First-principles data

polar o-phase (Pca21) HfO2 (110) film with 8 layers of metal ions and vacuum on both sides, polar along c, each face carrying 2 H2O per 36 Å² surface cell; PBEsol on r2SCAN+rVV10 geometries (remark: the same calculation in r2SCAN+rVV10 missed its lab check); specific surface energy (mean of both faces, relative to the crystal and free H2O at 0 K) 0.08 J/m2; total-energy change on adsorption per H2O added to the pristine slab (negative if stabilizing) -1.829 eV